| compound | case | method | remark | isotropic P-31 hyperfine coupling of the atom with the most spin (charge state -1) [MHz] |
|---|---|---|---|---|
| P-on-In substitution close to the interface of a pseudomorphic In0.5Ga0.5As layer on InP(001) | depth 3.8 Å in InP from interface 1, 4 P nearest neighbours | HSE06 hybrid DFT | one site in one model; this method missed its lab check | 1403.7 |